Computed values

Task: estimate the DFT (r2SCAN) result for an In atom (bonded to 6 O at 2.05 to 2.28 Å) in non-crystalline In–Ga–Zn oxide with [In]:[Ga]:[Zn] = 10:1:1 (pristine, quenched model 2) (remark: such values missed their lab check, which had only other elements; a learned potential made the glass).
Answer: C_Q (e²qQ/h) of ¹¹⁵In -323 MHz and asymmetry parameter η of the electric field gradient tensor 0.57

Task: estimate the LAK on r2SCAN geometries result for an In atom (bonded to 5 O; 2.46 Å from the defect) at interstitial H (charge -1; as H on metal; nearest metals In at 1.8 Å, In at 2.2 Å, Zn at 2.4 Å, In at 2.5 Å and In at 3.1 Å) in non-crystalline In–Ga–Zn oxide with [In]:[Ga]:[Zn] = 4:2:3 (remark: such values missed their lab check, which had only other elements; a learned potential made the glass; usually not the lowest form at this charge).
Answer: C_Q (e²qQ/h) of ¹¹⁵In 251 MHz

Q: What does DFT (r2SCAN) give for an In atom (bonded to 5 O; 3.85 Å from the defect) at an O vacancy holding one H (charge +1; as H on metal; the missing O was bonded to 1 In, 2 Ga and 1 Zn; nearest metals Ga at 1.8 Å, Ga at 2.1 Å, In at 2.2 Å, Zn at 2.4 Å and Zn at 3.6 Å) in non-crystalline In–Ga–Zn oxide with [In]:[Ga]:[Zn] = 1:2:1 (remark: such values missed their lab check, which had only other elements; a learned potential made the glass)?
A: The C_Q (e²qQ/h) of ¹¹⁵In is 243 MHz and the asymmetry parameter η of the electric field gradient tensor is 0.73.

Q: What does DFT (r2SCAN) give for an In atom (bonded to 5 O and 1 H; to 6 O without the defect; 1.84 Å from the defect) at an O vacancy holding one H (charge -1; as H on metal; the missing O was bonded to 2 In and 1 Zn; nearest metals Zn at 1.8 Å, In at 2.3 Å, In at 2.3 Å, Ga at 3.2 Å and Ga at 3.7 Å) in InGaZnO<sub>4</sub> (amorphous, low density, 4.75 g/cm³) (remark: such values missed their lab check, which had only other elements; a learned potential made the glass; metals trap two of the electrons, and in HSE06 such forms are almost never as stable as charge +1)?
A: The C_Q (e²qQ/h) of ¹¹⁵In is 323 MHz and the asymmetry parameter η of the electric field gradient tensor is 0.80.